{"formula": "hexagonal WN", "sg": "No. 186", "case": "sheared by +4.5% between the [0001] and [1-100] axes", "xc": "PET-OMAD-S (machine-learned potential)", "energy relative to the unstrained cell [meV/atom]": 7.003, "shear stress [GPa]": 4.179}
{"formula": "hexagonal SiC", "sg": "No. 187", "case": "-1% strain applied along the [1-100] axis", "xc": "GFN1-xTB (tight binding)", "energy relative to the unstrained cell [meV/atom]": 1.677, "uniaxial stress, positive in tension [GPa]": -3.381}
{"formula": "monoclinic ordered Ga0.5Al0.5Sb", "sg": "No. 6", "case": "+1.6% uniaxial deformation along [010], cell otherwise fixed", "xc": "CHGNet 0.3.0 (machine-learned potential)", "energy relative to the unstrained cell [meV/atom]": 1.094, "uniaxial stress, positive in tension [GPa]": 0.681}
{"formula": "rhombohedral GeTe", "case": "(11-20) in-plane biaxial strain of -1.5%", "xc": "DFT (PBEsol)", "energy relative to the unstrained cell [meV/atom]": 4.078, "mean in-plane stress, positive in tension [GPa]": -1.651}
{"formula": "orthorhombic tridymite (SiO2)", "sg": "No. 20", "case": "under biaxial strain of +1.5% in the (001) plane, other dimensions fixed", "xc": "non-SCC DFTB (tight binding)", "energy relative to the unstrained cell [meV/atom]": 1.477, "mean in-plane stress, positive in tension [GPa]": 1.137}
{"formula": "MoTa4S10", "case": "ultrathin sheet, +1.6% in-plane biaxial strain", "xc": "CHGNet 0.3.0 (machine-learned potential)", "energy relative to the unstrained cell [meV/atom]": 5.000, "mean in-plane stress, positive in tension [N/m]": 1.513}
{"formula": "rhombohedral BiSb3Se3Te3", "sg": "No. 160", "case": "+1.6% strain applied along the [100] axis", "xc": "PBE+D3", "energy relative to the unstrained cell [meV/atom]": 1.491, "uniaxial stress, positive in tension [GPa]": 0.925}
{"formula": "cubic BAs", "sg": "F-43m", "case": "-2.4% biaxial strain in the (001) plane, other dimensions held", "xc": "DFT (PBEsol)", "energy relative to the unstrained cell [meV/atom]": 19.03, "mean in-plane stress, positive in tension [GPa]": -9.392}
{"formula": "hexagonal TiBaO3", "case": "+1% strain applied along the [1-100] axis", "xc": "DFT (PBE)", "energy relative to the unstrained cell [meV/atom]": 0.886, "uniaxial stress, positive in tension [GPa]": 2.067}
{"formula": "orthorhombic MoWV2S8", "sg": "No. 25", "case": "under biaxial strain of +1.5% in the (010) plane, other dimensions fixed", "xc": "DFT (LDA)", "energy relative to the unstrained cell [meV/atom]": 5.989, "mean in-plane stress, positive in tension [GPa]": 3.869}
{"formula": "tetragonal ZrPbO3", "sg": "No. 99", "case": "(100) in-plane biaxial strain of -1.5%", "xc": "DFT (PBE)", "energy relative to the unstrained cell [meV/atom]": 5.201, "mean in-plane stress, positive in tension [GPa]": -3.602}
{"formula": "orthorhombic ZrGe3O8", "sg": "No. 21", "case": "(100) in-plane biaxial strain of -1%", "xc": "DFT (PBE)", "energy relative to the unstrained cell [meV/atom]": 1.613, "mean in-plane stress, positive in tension [GPa]": -2.161}
{"formula": "orthorhombic PbTiBa2O6", "sg": "No. 38", "case": "(001) in-plane biaxial strain of +1.5%", "xc": "SevenNet-0 (machine-learned potential)", "energy relative to the unstrained cell [meV/atom]": 4.430, "mean in-plane stress, positive in tension [GPa]": 3.022}
{"formula": "BaSnO3", "sg": "Imma", "case": "-0.8% uniaxial strain along [001]", "xc": "rigid-ion Morse (force field)", "remark": "doubtful", "energy relative to the unstrained cell [meV/atom]": 0.664, "uniaxial stress, positive in tension [GPa]": -1.905}
{"formula": "rhombohedral ZnHgSeTe", "sg": "No. 160", "case": "(0001) in-plane biaxial strain of -1.2%", "xc": "DFT (PBE)", "energy relative to the unstrained cell [meV/atom]": 2.252, "mean in-plane stress, positive in tension [GPa]": -1.017}
{"formula": "hexagonal close-packed Ru", "case": "(0001) in-plane biaxial strain of -1%", "xc": "GFN1-xTB (tight binding)", "energy relative to the unstrained cell [meV/atom]": 4.167, "mean in-plane stress, positive in tension [GPa]": -5.091}
{"formula": "tetragonal ordered W0.5Mo0.5O3", "sg": "No. 99", "case": "(001) in-plane biaxial strain of -1%", "xc": "PET-MAD-S 1.6 (machine-learned potential)", "energy relative to the unstrained cell [meV/atom]": 3.146, "mean in-plane stress, positive in tension [GPa]": -3.551}
{"formula": "tetragonal ordered InP0.8Sb0.2", "sg": "No. 119", "case": "+2% uniaxial deformation along [100], cell otherwise fixed", "xc": "DFT (PBEsol)", "energy relative to the unstrained cell [meV/atom]": 3.370, "uniaxial stress, positive in tension [GPa]": 2.007}
{"formula": "tetragonal Ni2Fe3", "sg": "No. 123", "case": "(100) in-plane biaxial strain of +0.75%", "xc": "PET-OMat-S (machine-learned potential)", "energy relative to the unstrained cell [meV/atom]": 1.540, "mean in-plane stress, positive in tension [GPa]": 2.881}
{"formula": "rhombohedral AlGa3As2Sb2", "sg": "No. 160", "case": "under biaxial strain of +2.25% in the (0001) plane, other dimensions fixed", "xc": "MACE-MPA-0 (machine-learned potential)", "energy relative to the unstrained cell [meV/atom]": 10.10, "mean in-plane stress, positive in tension [GPa]": 2.545}
{"formula": "monoclinic SnGe2SiO8", "sg": "No. 12", "case": "under biaxial strain of +3% in the (001) plane, other dimensions fixed", "xc": "rigid-ion Morse (force field)", "energy relative to the unstrained cell [meV/atom]": 32.75, "mean in-plane stress, positive in tension [GPa]": 16.78}
{"formula": "PtSnS2Se2", "case": "ultrathin sheet, +2.4% in-plane biaxial strain", "xc": "rVV10", "remark": "doubtful: it includes the strain energy of another functional's geometry", "energy relative to the unstrained cell [meV/atom]": 4.195}
{"formula": "tetragonal NiW", "sg": "No. 123", "case": "(001) in-plane biaxial strain of -3.6%", "xc": "PET-OMat-S (machine-learned potential)", "energy relative to the unstrained cell [meV/atom]": 28.70, "mean in-plane stress, positive in tension [GPa]": -10.13}
{"formula": "orthorhombic SnGe2SeTe2", "sg": "No. 44", "case": "(001) in-plane biaxial strain of +2.4%", "xc": "DFT (PBE)", "energy relative to the unstrained cell [meV/atom]": 8.583, "mean in-plane stress, positive in tension [GPa]": 2.007}
{"formula": "Ag5Cl4Br", "sg": "C2/m", "case": "+1.5% biaxial strain in the (001) plane", "xc": "DFT (PBEsol)", "energy relative to the unstrained cell [meV/atom]": 1.104, "mean in-plane stress, positive in tension [GPa]": 0.597}
{"formula": "cubic ZrBaO3", "sg": "No. 221", "case": "under biaxial strain of +2% in the (111) plane, other dimensions fixed", "xc": "DFT (PBE)", "energy relative to the unstrained cell [meV/atom]": 12.43, "mean in-plane stress, positive in tension [GPa]": 6.538}
{"formula": "h-BN", "sg": "No. 194", "case": "+1.6% uniaxial deformation along [11-20], cell otherwise fixed", "xc": "GFN1-xTB (tight binding)", "energy relative to the unstrained cell [meV/atom]": 5.994, "uniaxial stress, positive in tension [GPa]": 12.87}
{"formula": "SrMg3", "sg": "P63/mmc", "case": "+1.5% biaxial strain in the (0001) plane", "xc": "DFT (PBEsol)", "remark": "doubtful", "energy relative to the unstrained cell [meV/atom]": 1.669}
{"formula": "rhombohedral MoW2N3", "sg": "No. 146", "case": "(0001) in-plane biaxial strain of +1.6%", "xc": "PET-MAD-S 1.6 (machine-learned potential)", "energy relative to the unstrained cell [meV/atom]": 4.903, "mean in-plane stress, positive in tension [GPa]": 4.623}
{"formula": "tetragonal In3PAs2", "sg": "No. 119", "case": "(001) in-plane biaxial strain of +1.5%", "xc": "DFT (PBEsol)", "energy relative to the unstrained cell [meV/atom]": 2.714, "mean in-plane stress, positive in tension [GPa]": 1.087}
{"formula": "monoclinic PdPt4", "sg": "No. 12", "case": "(001) in-plane biaxial strain of +0.5%", "xc": "EAM (force field)", "energy relative to the unstrained cell [meV/atom]": 0.647, "mean in-plane stress, positive in tension [GPa]": 1.353}
{"formula": "rhombohedral ScKO2", "sg": "No. 166", "case": "(0001) in-plane biaxial strain of +1.6%", "xc": "DFT (LDA)", "energy relative to the unstrained cell [meV/atom]": 6.000, "mean in-plane stress, positive in tension [GPa]": 4.538}